Calculated properties

LiScTe2 in Pnnm by GGA-PBEsol => total energy with respect to the P-3m1-ordered phase 34.91 meV/atom
MnFe in P6mm by HSE06 hybrid DFT (remark: doubtful: it includes the strain energy of another functional's geometry) => total energy with respect to the P-3m1-ordered phase -1742 meV/atom
Ru2SiGe in P3m1 by GGA-PBEsol => total energy with respect to the P-3m1-ordered phase 6.806 meV/atom